Calculations on Mg2ZrNbN4 (No. 10) with r²SCAN yield an Im ε_inter at ħω = 0.5 eV of 1.8, an Im ε_inter at ħω = 0.75 eV of 0.50, an Im ε_inter at ħω = 1 eV of 1.1, an Im ε_inter at ħω = 1.25 eV of 1.9, an Im ε_inter at ħω = 1.5 eV of 0.48 and an Im ε_inter at ħω = 2 eV of 0.18.

With r²SCAN, we obtain for RbFeZrS3 (No. 63) a μ_Fe of 2.87 μ_B and a μ_Zr of -0.18 μ_B.

Calculations on CaNi9Si3 (No. 12) with r²SCAN yield an E_form of -0.37 eV atom⁻¹.

With r²SCAN+U, we obtain for Fr2UBr6 (Fm-3m) an effective valence band density of states (300 K) of 1.8e+20 per cm³, a valence-band separation Ev1 − Ev2 within the VBM spin channel of 0.00 eV and an absolute VBM↑–VBM↓ separation of 0.91 eV.

Calculations on Mg2Pt5CuB2 (No. 127) with r²SCAN yield a nearest-neighbour Pt–B distance of 2.22 Å, a nearest-neighbour Mg–B distance of 2.53 Å and a nearest-neighbour Pt–Cu distance of 2.60 Å.

Calculations on KLuTe2 (No. 166) with r²SCAN+rVV10 yield a nearest-neighbour Lu–Te distance of 3.04 Å and a nearest-neighbour K–Te distance of 3.47 Å.

Calculations on MnRh3Ir12 (No. 123) with r²SCAN yield a computed band gap with SOC of 0.00 eV.

Calculations on Sr2CaAl2Sb4 (No. 12) with r²SCAN+rVV10 yield an Im ε_inter at ħω = 0.5 eV of 1.4, an Im ε_inter at ħω = 0.75 eV of 1.2, an Im ε_inter at ħω = 1 eV of 1.2, an Im ε_inter at ħω = 1.25 eV of 2.3, an Im ε_inter at ħω = 1.5 eV of 6.3 and an Im ε_inter at ħω = 2 eV of 8.8.

Calculations on PdAg5Zn6 (No. 71) with r²SCAN yield a real part of the dielectric function at 633 nm of -16 and an imaginary relative permittivity (2nk) at 633 nm of 2.1.

With r²SCAN, we obtain for Ag2Zn3Al2 (C2/m) a C46 of -11.8 GPa.

With r²SCAN, we obtain for KBaPb4 (No. 216) an Im ε_inter at ħω = 0.5 eV of 63, an Im ε_inter at ħω = 0.75 eV of 28, an Im ε_inter at ħω = 1 eV of 14, an Im ε_inter at ħω = 1.25 eV of 8.7, an Im ε_inter at ħω = 1.5 eV of 6.0 and an Im ε_inter at ħω = 2 eV of 4.8.

With r²SCAN+U+rVV10, we obtain for MnSb2F12 (No. 2) a magnitude of CQ(Sb) of 62.7 MHz and a highest ν_NQR(Sb) of 18.6 MHz.